Q: What does r2SCAN ΔSCF on r2SCAN+rVV10 geometries give for a C atom (in C11H20O2; bonded to 4 C; one of 2 alike) of reacted 2,2,6,6-tetramethyl-3,5-heptanedione (enol) (turned into C12H23O2 (with CH3 from the slab, on Si)) on amorphous SiO2 with 2.1 OSiMe3 and 2.1 OH per nm² (coverage 0.69 per nm²) (remark: its lab check passed, but had no case like this; one small patch, and a learned potential made the glass; the surface is metastable, as it has a lower form; other products may be lower)?
A: The core-level C 1s binding energy (from the vacuum level of the adsorbate-free surface, calibrated to one measured line) is 289.54 eV.

Q: What does PBEsol ΔSCF on r2SCAN+rVV10 geometries give for a surface C atom (bonded to 3 H, and to C of the adsorbate; 2.5 Å above the adsorbate-free surface's top heavy atom) beside reacted C2H4 (turned into C3H7 (with CH3 from the slab, on Si)) on CH$_3$–Si(111) with 100% coverage of the atop sites (coverage 0.87 per nm²) (remark: other products may be lower)?
A: The core-level C 1s binding energy (from the vacuum level of the adsorbate-free surface, calibrated to one measured line) is 289.25 eV.

Task: estimate the HSE06 ΔSCF on r2SCAN+rVV10 geometries result for a C atom (in a molecule with no bond to the surface; bonded to 3 C and Ru; one of 2 alike) of intact adsorbed tricarbonyl(2,3-dimethylbutadiene)ruthenium on amorphous Al2O3 with 7.2 OH per nm² (coverage 0.90 per nm²) (remark: its lab check passed, but had no case like this; one small patch, and a learned potential made the glass; the surface is metastable, as it has a lower form).
Answer: core-level C 1s binding energy (from the vacuum level of the adsorbate-free surface, calibrated to one measured line) 290.63 eV

Q: What does RPBE ΔSCF on r2SCAN+rVV10 geometries give for a C atom (in C5H5Co; bonded to H, 2 C and Co; one of 5 alike) of the adsorbed product of the step Co(C5H5)(CO)* → Co(C5H5)* + CO* (earlier: CoCp(CO)2 dissociates at its bond to CO) on bare Cu(111) (coverage 1.14 per nm²) (remark: its lab check passed, but had no case like this; may be in another magnetic state; the product may have lower forms)?
A: The core-level C 1s binding energy (from the Fermi level, calibrated to one measured line) is 283.96 eV.

Task: estimate the RPBE ΔSCF on r2SCAN+rVV10 geometries result for a C atom (in C6H5CoO; bonded to H, 2 C and Co; one of 5 alike) of the adsorbed product of the step CoCp(CO)2 → Co(C5H5)(CO)* + CO* on bare Pt(111) (coverage 0.94 per nm²) (remark: its lab check passed, but had no case like this; not fully relaxed in its magnetic state; the product may have lower forms).
Answer: core-level C 1s binding energy (from the Fermi level, calibrated to one measured line) 284.08 eV

Task: estimate the PBEsol ΔSCF on r2SCAN+rVV10 geometries result for a C atom (in C8H20N2Si; bonded to H, N and C, and to 3 Mo of the surface) of reacted SiH2(NEt2)2 (split into C8H21N2Si (on Mo) and H (on Mo)) on bare Mo(110) (coverage 0.65 per nm²) (remark: its lab check passed, but had no case like this; other products may be lower).
Answer: core-level C 1s binding energy (from the Fermi level, calibrated to one measured line) 285.38 eV

Task: estimate the HSE06 ΔSCF on r2SCAN+rVV10 geometries result for a C atom (bonded to 2 C and 2 Co) of intact adsorbed dicobalt hexacarbonyl tert-butylacetylene on ($\bar{1}$11)-oriented monoclinic HfO$_2$ after surface hydroxylation (2.3 × 10¹⁴ terminal and 2.3 × 10¹⁴ bridging OH groups/cm²) (coverage 0.76 per nm²) (remark: its lab check passed, but had no case like this; less sure, as electrons probably drifted into a level that the hole pulls down).
Answer: core-level C 1s binding energy (from the vacuum level of the adsorbate-free surface, calibrated to one measured line) 290.15 eV

Q: What does PBEsol ΔSCF on r2SCAN+rVV10 geometries give for a C atom (bonded to 3 C and Hf; one of 2 alike) of intact adsorbed Hf(MeCp)2Me(OMe) on monoclinic ZrO$_2$($\bar{1}$11) hydroxylated to 4.5 bridged OH groups/nm² (coverage 0.75 per nm²) (remark: its lab check passed, but had no case like this)?
A: The core-level C 1s binding energy (from the vacuum level of the adsorbate-free surface, calibrated to one measured line) is 289.46 eV.

Task: estimate the RPBE ΔSCF on r2SCAN+rVV10 geometries result for a C atom (bonded to 3 H and Al) of intact adsorbed AlMeCl2 on clean TiN(100) (coverage 0.86 per nm²) (remark: its lab check passed, but had no case like this).
Answer: core-level C 1s binding energy (from the Fermi level, calibrated to one measured line) 284.53 eV

Q: What does PBEsol ΔSCF on r2SCAN+rVV10 geometries give for a C atom (bonded to 3 H and C; one of 4 alike) of intact adsorbed Si(OEt)4 on clean GaAs(110) (coverage 0.74 per nm²) (remark: its lab check passed, but had no case like this)?
A: The core-level C 1s binding energy (from the vacuum level of the adsorbate-free surface, calibrated to one measured line) is 290.35 eV.

Q: What does r2SCAN ΔSCF on r2SCAN+rVV10 geometries give for a C atom (bonded to 3 H and C; one of 3 alike) of intact adsorbed GaEt3 on bare anatase TiO2(101) (coverage 0.86 per nm²) (remark: its lab check passed, but had no case like this)?
A: The core-level C 1s binding energy (from the vacuum level of the adsorbate-free surface, calibrated to one measured line) is 289.53 eV.

Q: What does PBEsol ΔSCF on r2SCAN+rVV10 geometries give for a C atom (bonded to H, 2 C and Ru, and to W of the surface; one of 2 alike) of intact adsorbed RuCp2 on adsorbate-free W (110) facet (coverage 0.88 per nm²) (remark: its lab check passed, but had no case like this; partly dissociated, with a bond stretched by over 18%)?
A: The core-level C 1s binding energy (from the Fermi level, calibrated to one measured line) is 284.48 eV.

Task: estimate the HSE06 ΔSCF on r2SCAN+rVV10 geometries result for a C atom (in C4H9O; bonded to O and 3 C) of reacted tBuOH (split into C4H9O (on Si) and H (on Ge)) on hydrogen-passivated Si$_{0.5}$Ge$_{0.5}$(100)-2×1 surface (one H on each dimer atom) (coverage 0.82 per nm²) (remark: one random arrangement of the alloy; other products may be lower).
Answer: core-level C 1s binding energy (from the vacuum level of the adsorbate-free surface, calibrated to one measured line) 291.42 eV

Q: What does PBEsol ΔSCF on r2SCAN+rVV10 geometries give for a C atom (in C2H6In; bonded to 3 H and In; one of 2 alike) of the adsorbed product of the step O-H* + InMe3 → O-InMe2* + CH4 on (2×1)-reconstructed Ge(100) surface with one Ge–OH and one Ge–H per dimer, all Ge–OH on the same side of the row (coverage 0.78 per nm²) (remark: its lab check passed, but had no case like this; the product may have lower forms)?
A: The core-level C 1s binding energy (from the vacuum level of the adsorbate-free surface, calibrated to one measured line) is 288.49 eV.

Task: estimate the r2SCAN ΔSCF on r2SCAN+rVV10 geometries result for a C atom (in C11H19O2; bonded to 4 C; one of 2 alike) of reacted 2,2,6,6-tetramethyl-3,5-heptanedione (enol) (split into C11H19O2 (on Cu) and H (on O)) on clean Cu$_2$O(111) (coverage 0.81 per nm²) (remark: its lab check passed, but had no case like this; another termination may be more stable; the surface is metastable, as it has a lower form; includes a rearrangement of the slab; other products may be lower).
Answer: core-level C 1s binding energy (from the vacuum level of the adsorbate-free surface, calibrated to one measured line) 290.59 eV

Q: What does HSE06 ΔSCF on r2SCAN+rVV10 geometries give for a C atom (in C2H6In; bonded to 3 H and In; one of 2 alike) of the adsorbed product of the step InMe3 → InMe2* + Me* on adsorbate-free wurtzite-type ZnO(10$\bar{1}$0) (coverage 0.75 per nm²) (remark: its lab check passed, but had no case like this; the product may have lower forms)?
A: The core-level C 1s binding energy (from the vacuum level of the adsorbate-free surface, calibrated to one measured line) is 289.09 eV.

Q: What does RPBE ΔSCF on r2SCAN+rVV10 geometries give for a C atom (in C8H20N2Si; bonded to 3 H and C; C-C 1.53 Å; one of 5 alike) of reacted SiH2(NHtBu)2 (split into C8H20N2Si (on O and Ru) and 2 × H (on Ru)) on Ru(0001) surface with a 1/4 ML p(2×2) oxygen adlayer in hcp hollow sites (coverage 0.57 per nm²) (remark: its lab check passed, but had no case like this; other products may be lower)?
A: The core-level C 1s binding energy (from the Fermi level, calibrated to one measured line) is 284.60 eV.

Q: What does r2SCAN ΔSCF on r2SCAN+rVV10 geometries give for a C atom (in C4H12N2Sn; bonded to 3 H and N; one of 4 alike) of the adsorbed product of the step O-H* + O-Sn(NMe2)3* → (O)2Sn(NMe2)2* + HNMe2 (earlier: Sn(NMe2)4 binds at O-H and loses NMe2 as HNMe2) on amorphous InGaZnO4 with 6.9 OH per nm² (coverage 0.86 per nm²) (remark: its lab check passed, but had no case like this; one small patch, and a learned potential made the glass; the surface is metastable, as it has a lower form; the product may have lower forms)?
A: The core-level C 1s binding energy (from the vacuum level of the adsorbate-free surface, calibrated to one measured line) is 289.94 eV.

Task: estimate the r2SCAN ΔSCF on r2SCAN+rVV10 geometries result for a C atom (bonded to 2 H and C, and to N of the surface) of intact adsorbed C2H4 on clean (0001) surface of β-Si$_3$N$_4$ (coverage 0.67 per nm²) (remark: its lab check passed, but had no case like this; the surface is metastable, as it has a lower form).
Answer: core-level C 1s binding energy (from the vacuum level of the adsorbate-free surface, calibrated to one measured line) 291.43 eV

Q: What does r2SCAN ΔSCF on r2SCAN+rVV10 geometries give for a C atom (in C6H7; bonded to H and 2 C, and to Al of the surface; one of 4 alike) of reacted Pt(MeCp)Me3 (split into C3H9Pt (on Al) and C6H7 (on Al)) on adsorbate-free Al (111) facet (coverage 0.91 per nm²) (remark: its lab check passed, but had no case like this; other products may be lower)?
A: The core-level C 1s binding energy (from the Fermi level, calibrated to one measured line) is 284.92 eV.

Task: estimate the HSE06 ΔSCF on r2SCAN+rVV10 geometries result for a surface C atom (bonded to 3 C, and to C of the adsorbate; level with the adsorbate-free surface's top heavy atom) beside reacted acetic acid (split into C2H3O2 (on C) and H (on C)) on unpassivated diamond (100) 2×1 with symmetric dimers (coverage 0.99 per nm²) (remark: other products may be lower).
Answer: core-level C 1s binding energy (from the vacuum level of the adsorbate-free surface, calibrated to one measured line) 290.47 eV and core-level C 1s binding-energy shift (relative to the substrate's own line) -0.53 eV

Q: What does PBEsol ΔSCF on r2SCAN+rVV10 geometries give for a C atom (bonded to 3 H and N; one of 2 alike) of intact adsorbed SiMe3(NMe2) on adsorbate-free Ta (110) facet (coverage 0.81 per nm²) (remark: its lab check passed, but had no case like this)?
A: The core-level C 1s binding energy (from the Fermi level, calibrated to one measured line) is 285.76 eV.